DFT results

Within r²SCAN with HSE06 band edges, a Re_Ta center in B-tantalum pentoxide (defect formation energy minimized over growth conditions) is found to have a charge-state -4 formation energy (E_F at the VB maximum) of 17.55 eV.
Within r²SCAN with HSE06 band edges, interstitial N in wurtsalt ZnZrN2 (P3m1) (in equilibrium with the phases into which the crystal would decompose) is found to have a charge-state +3 formation energy (E_F at the VB maximum) of 0.89 eV and a charge-state +2 formation energy (E_F at the VB maximum) of 1.70 eV.
Within r²SCAN with HSE06 band edges, a Ti_Nb center in Nb2Ca4O9 (No. 14) (4e (0.33, 0.51, 0.16), under optimal growth conditions for forming this defect) is found to have a charge-state 0 formation energy (E_F at the VB maximum) of 1.63 eV and a charge-state -1 formation energy (E_F at the VB maximum) of 2.76 eV.
Within r²SCAN+rVV10 with HSE06 band edges, a Cd_i center in ordered Mg0.25Cd0.75S (No. 215) (defect formation energy minimized over growth conditions) (remark: further charges may be stable) is found to have a charge-state +2 formation energy (E_F at the VB maximum) of -2.06 eV and a charge-state +1 formation energy (E_F at the VB maximum) of 0.47 eV.
A Cl_O center in Sn7Ti3O20 (No. 65) (8o site (0.2, 0, 0.3), at the chemical potential limit giving the defect its lowest formation energy) was studied in r²SCAN with HSE06 band edges (remark: further charges may be stable), where its charge-state +1 formation energy (E_F at the VB maximum) equals -0.30 eV.
A Ba_i center in SrBa5O6 (No. 12) (defect formation energy minimized over growth conditions) was studied in r²SCAN with HSE06 band edges (remark: further charges may be stable), where its charge-state +2 formation energy (E_F at the VB maximum) equals -2.56 eV, its charge-state +1 formation energy (E_F at the VB maximum) equals 0.91 eV and its charge-state 0 formation energy (E_F at the VB maximum) equals 4.38 eV.
Within r²SCAN with HSE06 band edges, a Mn_Sn center in chalcopyrite zinc tin phosphide (defect formation energy minimized over growth conditions) is found to have a charge-state +1 formation energy (E_F at the VB maximum) of 1.46 eV and a charge-state 0 formation energy (E_F at the VB maximum) of 1.49 eV.
Within r²SCAN with HSE06 band edges, an Al_N center in B1 aluminum nitride (defect formation energy minimized over growth conditions) (remark: further charges may be stable) is found to have a charge-state +4 formation energy (E_F at the VB maximum) of 1.96 eV.